First-principles data

We ran DFT (r2SCAN) on Sr2YPSe6 (space group P21, monoclinic) and found that its ΔHf is -1.50 eV per atom.

We ran r2SCAN+rVV10 on IrN2O7 (space group Cm, monoclinic) and found that its ΔHf is -0.38 eV per atom.

We ran r2SCAN+rVV10 on Mn2Al3 (space group I4/mmm) and found that its ΔHf is -0.26 eV per atom. In experiments on Mn2Al3 (phase not stated), the formation enthalpy is -15.3 kcal/mol, or -0.133 eV/atom (298 K).

We ran DFT (r2SCAN) on NiSnSb2 (space group Immm, orthorhombic) and found that its ΔHf is -0.11 eV per atom.

When NdNi2SbO6 (space group Pnma, orthorhombic) is calculated with r2SCAN+U+rVV10, the ΔHf is -2.10 eV per atom.

When SnGeSiS6 (space group P21/c) is calculated with r2SCAN+rVV10, the ΔHf is -0.54 eV per atom.

When MgF2 (space group Pbcn) (no spin) is calculated with r2SCAN+rVV10, the ΔHf is -3.87 eV per atom. Measurements on MgF2 (P42/mnm) find a formation enthalpy of -1113 kJ/mol (298 K).

When Ga3AlO6 (space group P21/c) is calculated with DFT (r2SCAN), the ΔHf is -2.39 eV per atom.

When MnScThO5 (space group C2/m, monoclinic) is calculated with r2SCAN+U, the ΔHf is -3.42 eV per atom.

When BaZnTi2N4 (space group P213, cubic) is calculated with DFT (r2SCAN), the ΔHf is -1.27 eV per atom.

We ran DFT (r2SCAN) on AlB8 (space group Pm, monoclinic) and found that its ΔHf is -0.01 eV per atom.

When Pt2Au2ZrO5 (space group Pmn21, orthorhombic) is calculated with DFT (r2SCAN), the ΔHf is -1.27 eV per atom.

When NbV3Pd8 (space group Pmmm, orthorhombic) is calculated with DFT (r2SCAN), the ΔHf is -0.34 eV per atom.

When Cs12Pb12B12Se37 (space group P1, triclinic) is calculated with r2SCAN+rVV10, the ΔHf is -0.72 eV per atom.

When Zr2CrSi2 (space group P4/mbm, tetragonal) is calculated with DFT (r2SCAN), the ΔHf is -0.69 eV per atom.

We ran DFT (r2SCAN) on Ti3FeN (space group Pm-3m, cubic) and found that its ΔHf is -0.84 eV per atom.